Computed values

Formula  Case  Theory  Remark  Harmonic wavenumber [cm-1]
otherwise hydrogen-covered germanium (110) face  band of the rock of AsH2 bonded to Ge (mixed with the wag of AsH2 bonded to Ge; one mode per cell) at the reacting site after the step AsH3(g) → AsH2* + H* (at two bonded surface atoms (bare Ge and bare Ge)), 1.4 nm² cell  rev-vdW-DF2  the product may have lower forms  580